Calculated properties

| Formula | Case | Method | e²qQ/h for ⁶⁹Ga [MHz] | net spin within the atom's Voronoi cell [electrons] |
|---|---|---|---|---|
| gallium(III) nitride (GaN) | (As(N) + Ca(Ga)) complex, charge 0, spin 1/2, about C3v symmetry, nucleus: Ga with 4 N at 1.92 to 2.02 Å, 5.06 Å from the atom with the most spin, mean of 3 alike | r²SCAN on HSE06 geometries | 15.5 | 0.001 |